DFT results

HSE06 + SOC run on interface of Hg0.0625Zn0.6875Cd0.25Se with ZnSe (substrate: GaAs(001)) finished: electron barrier from the first layer into the second = 0.443 eV, hole barrier from the first layer into the second = 0.115 eV, calculated first layer's gap = 1.761 eV, calculated second layer's gap = 2.318 eV